Computed values

r²SCAN+rVV10 run on MoO₂(100) (P4₂/mnm)/MgV₂O₆(001) (C2/m) stack (remark: this method failed a lab check: work of separation) finished: work of separation = 0.219 J/m²